Calculated properties

Calculations on the In2AlSb3(010) surface (space group Imm2) (6.8 Å thick film) with HSE06 hybrid DFT yield an ionization potential of 5.02 eV.